Formula; System; Functional; Remark; ¹⁷O quadrupolar coupling constant C_Q [MHz]
InGaZnO4 in a low-density amorphous state at 4.75 g/cm³; "O atom (bonded to 1 In and 2 Ga; 3.30 Å from the defect) at interstitial H (charge -1; as H on metal; nearest metals In at 1.8 Å, Ga at 2.8 Å, In at 3.1 Å, In at 3.1 Å and Zn at 3.2 Å)"; HSE06 on r²SCAN geometries; "such values missed their lab check; a learned potential made the glass; usually not the lowest form at this charge"; 5.26
glassy In2O3; "O atom (bonded to 3 In; 3.55 Å from the defect) at interstitial H (charge +1; as a hydroxyl; nearest metals In at 2.6 Å, In at 2.7 Å, In at 2.8 Å, In at 2.9 Å and In at 3.1 Å)"; HSE06 on r²SCAN geometries; "such values missed their lab check; a learned potential made the glass"; 5.72